With r²SCAN, we obtain for sodium monoxide (space group Pnma, #62) a magnetization M of 0.00 μ_B/atom.
With r²SCAN, we obtain for NaAgO2 (space group Cmme, #67) a magnetization M of 0.00 μ_B/atom.
Calculations on Rb2LiGdCl6 (space group Fm-3m, #225) with GGA-PBE yield a magnetization M of 0.70 μ_B/atom.
With r²SCAN+rVV10, we obtain for TiCoPdAl (space group F-43m, #216) a magnetization M of 0.00 μ_B/atom.
Calculations on Sb3AsO6 (space group R-3m) with r²SCAN+D4 yield a magnetization M of 0.00 μ_B/atom.
Calculations on Ca5Pb3 (space group P6_3/mcm, #193) with r²SCAN yield a magnetization M of 0.00 μ_B/atom.
Calculations on beta-lithium metagallate with r²SCANh yield a magnetization M of 0.00 μ_B/atom.
With r²SCAN, we obtain for Ca4Mn3RuSi4 (space group P-4m2, #115) (remark: the magnetic order is undecided) a magnetization M of 0.22 μ_B/atom.